First-principles data

Crystal  Space group  Functional  Remark  ω_max(Γ) [1/cm]
Cd4HgTe5  I-4  Stillinger-Weber (force field)  without LO-TO splitting  200
YSc2AlN4  R3m  DFT (PBE)  without LO-TO splitting  652
Ta2S5  Pmmn  DFT (PBEsol)  without LO-TO splitting  490
Bi2Sb2Se3Te3  Cm  PET-OMAD-S+D3(BJ) (machine-learned potential)  without LO-TO splitting  176
WMoTe4  Cm  PET-OMat-S+D3(BJ) (machine-learned potential)  without LO-TO splitting  277
TaNbAsP  Imm2  PET-OMat-S (machine-learned potential)  without LO-TO splitting  367
SrCdSbF  P4/nmm  DFT (PBEsol)  without LO-TO splitting  234
Mg2Zn2STe3  Cm  DFT (PBEsol)  without LO-TO splitting  342